r²SCAN gives Al$_{4}$GaN$_{5}$ [Immm] a hole mass (harmonic mean over directions) of 0.664 m_e.
TM predicts that Co$_{2}$MnMg [P4/mmm] (under biaxial strain of -0.75% in the (001) plane) has a density of states within about 0.2 eV of the Fermi level of 0.754 states/eV per atom, a mean Fermi velocity of 2.329 10⁵ m/s, a spin polarisation near the Fermi level of 40.62 %, a largest spin moment on one atom of 2.096 μB, an energy relative to the unstrained cell of 1.030 meV/atom and a mean in-plane stress, positive in tension of -1.410 GPa.
HSE gives AlAsO$_{4}$ [I4$_{1}$/amd] a calculated band gap of 4.95 eV.
rMS-RPBEl gives ZnYCa [I4mm] a volume of 29.4 Å³ per atom.
GGA-PBEsol gives Ga$_{2}$In$_{3}$As$_{5}$ [R3m] a lattice constant a of 4.184 Å, a lattice constant c of 51.40 Å, a density of 5.488 g/cm³ and a mean distance to the nearest neighbour of 2.524 Å.
GGA-PBEsol gives CuZnPb$_{4}$O$_{6}$ [C2/m] (in the unit cell of Ba$_{4}$ZnCuO$_{6}$) a lowest optical phonon at the zone centre (negative if imaginary) of -177.2 cm⁻¹.
evGW@r2SCAN predicts that Ba$_{2}$GeO$_{4}$ [I4/mmm] (in the unit cell of Ba$_{2}$SnO$_{4}$) has a calculated band gap of 4.27 eV.
MACE-MPA-0 (machine-learned potential) predicts that ZnCa$_{3}$O [Pm$\bar{3}$m] has a bulk modulus of 45 GPa.